DFT results

amorphous mixed oxide of indium, gallium and zinc in the atomic proportions 3:2:1, O atom (bonded to 2 In and 1 Ga; 2.89 Å from the defect) at an O vacancy holding one H (charge -1; as H on metal; the missing O was bonded to 1 In and 2 Ga; nearest metals Ga at 1.8 Å, In at 2.4 Å, Ga at 2.8 Å, In at 3.4 Å and Ga at 3.5 Å) by LAK on r2SCAN geometries (remark: such values missed their lab check; a learned potential made the glass; it may ionize in a larger cell; metals trap two of the electrons, and in HSE06 such forms are almost never as stable as charge +1) => oxygen-17 quadrupolar coupling C_Q 5.36 MHz
C [Fd-3m, #227], Ge–Be complex (Ge_{C}–Be_{C}), most stable geometry for each charge state by r2SCAN (remark: the pair may not be bound) => V_rel (q = -2, E_F = VBM) 14.5 Å3, V_rel (q = -2, E_F = CBM) 12.9 Å3, sensitivity of the defect formation energy to biaxial tensile strain in the (001) plane, charge state -2, electron chemical potential at the VBM -729 meV/%, lowest slope of formation energy vs. tensile strain among defect orientations, uniaxial stress along [110], charge -2, Fermi level at the valence band maximum -372 meV/%, maximum strain derivative of the defect formation energy over orientations, uniaxial tension along [110], charge state -2, Fermi level at the VBM -347 meV/%